PdSiS (Pca21) by r²SCAN → net magnetic moment 0.0 μB per atom